Calculated properties

MACE-MPA-0 (machine-learned potential) gives Ga4S3Te3 (Immm) (remark: doubtful: it relaxed to a cell whose proportions differ from the given one's by over 8%) a formation energy of -0.18 eV/atom.
PBE+D3(BJ) gives HfS2Se2Ti (P3m1) a formation energy of -1.37 eV/atom.
PBE gives TmTbNiSb2 (P63mc) a formation energy of -0.96 eV/atom.
PBE+D4 gives ClHgP (R3m) (remark: doubtful: it includes the strain energy of another functional's geometry) a formation energy of -0.13 eV/atom.